Simulation summary

PBEsol predicts that CrN [P-6m2, no. 187] (using the MoN cell parameters) has an average nearest-neighbor distance of 2.168 Å and an average nearest-neighbor distance at the 6-coordinate Cr site of 2.168 Å.